Simulation summary

crystal  symmetry  system  theory  remark  result
hcp Co  -  vacancy-assisted diffusion of substitutional Ag on Co sites, path: the lowest for long-range travel within one plane  DFT (PBEsol)  a rival form or path lies close; the same calculation in RPBE missed its lab check  migration volume (positive if pressure raises the barrier) 1.7 Å³; slope of the migration barrier with tensile biaxial strain in the (001) plane -21 meV/%; slope of the migration barrier with tensile strain under uniaxial stress along [100] (minimum over orientations) -35 meV/%; slope of the migration barrier with tensile strain under uniaxial stress along [100] (maximum over orientations) 52 meV/%
TiC  Fm-3m, No. 225  glide on (111) with slip vector 1/2[1-10]  RPBE on r²SCAN geometries  not checked against measurements  unstable stacking fault energy (also relaxed sideways) 2669 mJ/m²
gas-phase dissociation Se2 → Se + Se  -  parent molecule: diselenium  r²SCAN-D4//ωB97X-D3(BJ)  not checked against measurements  bond dissociation energy at 0 K 3.66 eV
MgO  Fm-3m  Sn on Mg's site, charge +2  DFT (r2SCAN)  -  displacement of Sn from the lattice site 0.00 Å
the Σ11 (113)[1-10] symmetric tilt grain boundary in L12 Al3Sc  -  -  DFT (r2SCAN)  not checked against measurements  work of separation 2.57 J/m²
polar orthorhombic (Pca21) Hf0.5Zr0.5O2 with Nb on 12.5% of the cation sites and N on 6.25% of the anion sites  -  stress-free, one quasi-random Hf14Zr14Nb4O60N4 cell, single domain, axis 1 the long one and 3 along the polarization as counted from fluorite  DFT (PBEsol)  not checked against measurements  piezoelectric constant e33 -1.29 C/m²; piezoelectric constant e31 -1.89 C/m²; piezoelectric constant e32 -1.71 C/m²; piezoelectric constant e15 -0.37 C/m²; piezoelectric constant e24 0.81 C/m²
the gas-phase reaction AlMe2(Me-amd) → AlMe(Me-amd) + Me  -  Me-amd: N,N'-dimethylacetamidinato  a collision-limit estimate on ωB97M-V//PBE0-D3(BJ)  not checked against measurements  log10 of an upper bound on the high-pressure rate constant in s⁻¹ (200 °C) -22.4; log10 of an upper bound on the high-pressure rate constant in s⁻¹ (300 °C) -15.3; log10 of an upper bound on the high-pressure rate constant in s⁻¹ (400 °C) -10.3
otherwise H-terminated Si(001)-2×1 with +3.0% in-plane strain  -  reaction Cl* + H* → HCl(g) (recombinative desorption; both atoms leave one Si atom) with both atoms from the first of two neighbouring top atoms that aren't dimerised (SiH-Cl and SiH-H), lateral cell area of 2.51 nm²  ωB97M-V//r²SCAN+rVV10  not checked against measurements  reaction energy (to the separated products) 2.67 eV; reaction energy (to the adsorbed products, before desorption) 2.45 eV; desorption energy of the gaseous product 0.22 eV
isolated neutral Tc–Tc diatomic system  -  lowest state found, E(AB) − E(A) − E(B)  scalar-relativistic r²SCAN  not checked against measurements; r2SCAN's free Tc atom has a configuration that isn't the lowest in CCSD(T)  interaction energy (1.6 Å apart) 1.927 eV; interaction energy (1.8 Å apart) -2.525 eV; interaction energy (2 Å apart) -2.914 eV
Si adatom on Si/W-terminated W5Si3-type W5Si3(101)  -  non-reconstructed surface  RPBE  the same calculation in r2SCAN missed its lab check on pure metals' adatoms; uses lower magnetic states in which it wasn't relaxed; another, rearranged cut of this plane is lower; this ideal face wouldn't be stable in equilibrium  migration barrier (along [-1-11]) 1.52 eV; migration barrier (across [-1-11]) 1.73 eV
rhombohedral LaAlO3  -  Ge atom occupying an Al lattice site, net charge +1 e  DFT (r2SCAN)  such values missed their lab check  initial-state O 1s binding-energy shift from the perfect crystal (mean over 6 atoms 1.9 Å from the defect's centre) 0.64 eV
amorphous WO3 with 4.1 OH per nm² (a model of tungsten's native oxide)  -  reaction [C2H3O2]* + Hf(NMe2)4 → NMe2* + [C2H3O2]Hf(NMe2)3 (Hf(NMe2)4 = tetrakis(dimethylamido)hafnium) at a full inhibitor layer of acetic acid (bound by AcOH + OH* → C2H3O2* + H2O; 3.4 per nm²), less one molecule per cell,, 1.46 nm² cell  rev-vdW-DF2//r²SCAN+rVV10  not checked against measurements; may be too low, as electrons probably enter the slab's coarsely sampled conduction band; one patch of a glass that a learned potential made  reaction energy (from the separated reactants to the adsorbed products) -1.46 eV; reaction energy (from the separated reactants to the separated products) -1.07 eV
CHCCC* fragmentation step giving CHC* + C2* on an Mo(110) slab  -  -  rev-vdW-DF2  -  C-C distance in the transition state (breaking bond) 1.91 Å; magnitude of the transition state's imaginary frequency (rigid slab) 366 cm-1; net Bader charge on the adsorbate in the transition state -2.38 e; zero-point correction to the forward barrier -0.04 eV
gas-phase reaction e + Zr(SiH3)4 → SiH3⁺ + Zr(SiH3)3 + 2e  -  -  r²SCAN-D4//ωB97X-D3(BJ)  not checked against measurements  thermochemical threshold energy at 0 K 10.54 eV
rutile-type TiO2 with 2 substitutional Ga on the Ti sublattice and 1 vacancy on the O sublattice per 12-formula-unit cell  -  lowest arrangement found, stress-free, space group Pmm2, the ideal rutile cell's axes a ≤ b  DFT (PBEsol)  not checked against measurements; the cell is polar, so this may be a frozen ferroelectric's response; its symmetry isn't settled; undoped rutile TiO2 comes out much too soft; includes local shifts around the defects  ionic polarization from formal charges 3.1 μC/cm²
reaction MoF* → Mo* + F* on Mo/N-terminated β-Mo2N(001)  -  -  harmonic transition-state theory on optB88-vdW//rev-vdW-DF2  the same calculation in rev-vdW-DF2 missed its lab check on barriers  log10 of the forward rate constant in s⁻¹ (200 °C) 1.5; log10 of the forward rate constant in s⁻¹ (300 °C) 3.4; log10 of the forward rate constant in s⁻¹ (400 °C) 4.7; log10 of the backward rate constant in s⁻¹ (300 °C, per site at unit coverages) 9.3
formation of ReCl4 and HCl from ReCl5 and a free H atom via gas-phase abstraction  -  -  transition-state theory with Eckart tunneling on ωB97M-V//ωB97X-D3(BJ)  not checked against measurements; strong spin-orbit coupling is left out  log10 of the reaction probability per collision (100 °C, high-pressure limit) -3.5; log10 of the reaction probability per collision (200 °C, high-pressure limit) -3.3; log10 of the reaction probability per collision (300 °C, high-pressure limit) -3.2; log10 of the reaction probability per collision (400 °C, high-pressure limit) -3.0
SiFI2* -> SiFI* + I* on δ-Ni2Si(100) with Ni termination, in the b < a < c setting  -  -  harmonic transition-state theory on r²SCAN+rVV10//rev-vdW-DF2  the same calculation in rev-vdW-DF2 missed its lab check on barriers; no saddle, as the path falls straight to the products  log10 of the forward rate constant in s⁻¹ (200 °C) 11.3; log10 of the forward rate constant in s⁻¹ (300 °C) 11.5; log10 of the forward rate constant in s⁻¹ (400 °C) 11.6
amorphous InGaZnO_x (In/Ga/Zn molar ratio 1/2/1)  -  Zn atom (bonded to 4 O at 1.95 to 1.98 Å), defect-free, melt-quenched sample 1  r²SCAN with semicore states  such values missed their lab check; a learned potential made the glass  quadrupole coupling C_Q of ⁶⁷Zn -7.2 MHz
reaction of adsorbed acac with adsorbed O to give adsorbed CH3C(O)CC(CH3)O and OH on Ir(211)  -  acac: acetylacetonate  harmonic transition-state theory on rev-vdW-DF2  this method missed its lab check on barriers; a much lower path may exist  log10 of the forward rate constant in s⁻¹ (200 °C, per site at unit coverages) -6.7; log10 of the forward rate constant in s⁻¹ (300 °C, per site at unit coverages) -3.3; log10 of the forward rate constant in s⁻¹ (400 °C, per site at unit coverages) -0.9; log10 of the backward rate constant in s⁻¹ (300 °C, per site at unit coverages) -4.3
wurtzite Ga0.75Sc0.25N doped with 8.33% Y on the cation sites  -  cell and ions relaxed to zero stress, one Ga32Sc12Y4N48 SQS cell, single ferroelectric domain  DFT (r2SCAN)  not checked against measurements  piezoelectric constant e33 1.84 C/m²; piezoelectric constant e31 -0.54 C/m²; piezoelectric constant e15 -0.27 C/m²; piezoelectric constant e31,f of a clamped film -1.49 C/m²
otherwise H-covered Ge(110)  -  band of the bend of GeH bonded to three Ge (mixed with the wag of AsH2 bonded to Ge; 5 modes per cell) at the reacting site after the step AsH3(g) → AsH2* + H* (at two bonded surface atoms (bare Ge and bare Ge)), 1.4 nm² cell  r²SCAN+rVV10  the product may have lower forms  harmonic wavenumber (intensity-weighted mean) 573 cm-1; harmonic wavenumber with D in place of H 412 cm-1
AlN  -  B atom occupying an Al lattice site, direction-averaged, at a neutral defect density of 1e20 cm^-3  r²SCAN + T-matrix and Boltzmann transport  this method missed its lab check  lattice thermal conductivity at 300 K (with only the defect's mass change) 296 W/(m K); lattice thermal conductivity at 300 K (with only the defect's force-constant change) 265 W/(m K)
Ru(0001) with an adatom  -  reaction Ru(CO)4* → Ru(CO)4(g) at the added Ru atom (originally bonded to 3 Ru), A = 1.57 nm² per surface cell  RPBE//r²SCAN+rVV10  not checked against measurements; a state may be metastable; its electronic state is in doubt  desorption energy of the etch product 1.74 eV